When NiSi (Pnma) is measured, the formation enthalpy is -20.6 kcal/mol (298 K). We ran r²SCAN on ε-FeSi-type NiSi and found that its heat of formation is -0.36 eV per atom. We ran HSE on MgCr2S4 [Fd-3m] and found that its calculated smallest direct band-gap energy Eg,dir is 2.87 eV. When CuV6O15 [P1] is calculated with r2SCAN+U, the shear modulus G is 45 GPa and the Young's modulus E is 115 GPa. We ran PBEsol+U, on the structure from r2SCAN, of the electrons alone, at long wavelengths on BaCa2RhO5 [Immm, no. 71] and found that its refractive index anisotropy (Δn) is 3.253 and its optical refractive index is 3.915. We ran Meep, on r2SCAN on Sc4CoZn3 [P4/mmm, no. 123] and found that its polarization extinction ratio (PER) of the wire grid at 193 nm is 17.9 dB and its wire-grid polarizer transmittance at 193 nm is 31 %. We ran r²SCAN on Cu2ZnSnTe3Se [P1, no. 1] (temperature: 300) and found that its c-axis κ_lat at room temperature from first-principles Boltzmann transport (r²SCAN) is 7.50 W m-1 K-1. When a Bi4In2S9(0001) slab [P-3c1, no. 165] is calculated with r2SCAN+rVV10, the surface energy γ is 0.37 J/m². When a SrBi2O6(10-12) slab [P-31m, no. 162] is calculated with r²SCAN, the surface energy γ is 1.03 J/m². We ran r²SCAN on SrZrP2 [R-3m] and found that its bulk modulus is 81 GPa. We ran r2SCAN+U on Cu2Al6O5(BO3)4 [Cm, no. 8] and found that its heat of formation is -2.80 eV per atom. We ran derived from first-order quasi-harmonic phonons in HSE06 (with r2SCAN's k-mesh correction) on ordered Mg0.5Hg0.5Te [R3m, no. 160] and found that its HSE06-calculated strength of the thermoelastic relaxation at room temperature is 4.09 parts per thousand. When La3In7 [Cmmm, no. 65] is calculated with r²SCAN, the heat of formation is -0.59 eV per atom. We ran r²SCAN on a Tb2Mg(107) slab [I4/mmm, no. 139] and found that its surface energy γ is 1.02 J/m². When SrRuO4 [I41/a, no. 88] is calculated with r²SCAN, the mean atomic volume is 14.6 A^3/atom. When In4SnTe7 [Pmn21, no. 31] is calculated with r2SCAN+rVV10, the heat of formation is -0.36 eV per atom. We ran r2SCAN+rVV10 on Sc5SbSe4 [R-3m, no. 166] and found that its hyperbolic bandwidth is 0.00 eV, its CIELAB chroma C*ab is 12, its L* value is 60.2, its colour coordinate a* is 7, its CIELAB b* is 10 and its smallest eigenvalue of the plasma frequency tensor is 3.54 eV.